We ran LAK on r²SCAN geometries on an O atom (bonded to 1 In, 1 Ga and 1 Zn; 2.89 Å from the defect) at interstitial H (charge -1; as a hydroxyl; nearest metals Ga at 2.4 Å, Ga at 2.5 Å, Zn at 2.5 Å, Zn at 2.7 Å and In at 2.9 Å) in InGaZnO₄ (amorphous, low density, 5.53 g/cm³) (remark: such values missed their lab check; a learned potential made the glass; metals trap two of the electrons, and in HSE06 such forms are almost never as stable as charge +1; includes a lasting rearrangement of the glass) and found that its C_Q(¹⁷O) is 3.59 MHz.
When an O atom (bonded to 1 Ga and 2 Zn at 1.87 to 1.91 Å) in a-InGaZnO (In:Ga:Zn = 1:3:2) (defect-free, quenched sample 5) is calculated with HSE06 on r²SCAN geometries (remark: such values missed their lab check; a learned potential made the glass), the C_Q(¹⁷O) is 5.06 MHz.